Calculated properties

| Formula | Space group | System | Method | Result |
|---|---|---|---|---|
| orthorhombic K2Hg3Ge2Se8 | No. 41 | (102) surface plane | r2SCAN+rVV10 | surface energy 0.4 J/m² |
| cubic Pb3SnTe4 | No. 221 | - | r2SCAN+rVV10 | density 7.69 g/cm³; energy above competing phases 5 meV/atom; cohesive energy 3.26 eV/atom |
| Sm5Si3C | P63/mcm | - | DFT-r2SCAN | density 6.53 g/cm³; energy above competing phases 65 meV/atom; states at Fermi level 0.85 per eV per atom |
| AgAlSnS4 | P4322 | neutral S vacancy | DFT-r2SCAN | change of the net moment by a vacancy 0.00 μB |
| L12 Ni3Si | - | H in an interstitial position (H(i)) | DFT-r2SCAN | binding energy of one added H atom 0.06 eV; volume that one added H atom takes up 2.6 Å³; change of the cell's net moment with one H atom added 0.00 μB |
| triclinic K2MgMoO2(PO4)2 | No. 1 | - | DFT-HSE06 | calculated least direct gap 3.81 eV |
| ThIr2O6 | P-31m | (10-12) surface | DFT-r2SCAN | surface energy 1.3 J/m² |
| Sr3MoN4 | C2/c | anion: N | DFT-r2SCAN | energy of hydrolysis to NH3 -1.60 eV per H₂O |
| Li3Sc5S8 | R-3m | - | r2SCAN+rVV10 | shear modulus 55 GPa; Young's modulus 133 GPa |
| tetragonal ordered GaSb0.75As0.25 | No. 121 | F in an interstitial position (F(i)) | the study of a defect (r2SCAN+rVV10, against HSE06's band edges) | defect's formation energy in mid-gap, under the growth that favours it 1.17 eV; interstitial's formation energy in mid-gap, from its element -2.62 eV |
| tetragonal Ni5Ir4 | No. 139 | - | DFT-r2SCAN | largest atomic moment 0.69 μB; magnetisation 0.43 T; size of the spin polarisation at Fermi level 10 %; lead of parallel spins over the best other order 37 meV per magnetic atom |
| orthorhombic Ti3IrN | No. 74 | (031) surface plane | DFT-PBEsol | work function 4.2 eV |
| orthorhombic Y2TeS2 | No. 71 | - | DFT-r2SCAN | electronic permittivity by r2SCAN 6.15 |
| hexagonal YNi6Ge4 | No. 187 | - | DFT-r2SCAN | formation energy -0.5 eV per atom |
| orthorhombic BaCu2Zn3 | No. 63 | - | r2SCAN+rVV10 | formation energy -0.2 eV per atom |
| rhombohedral Bi2Te3 | - | - | r2SCAN+rVV10 | magnetic moment 0.0 μB per atom |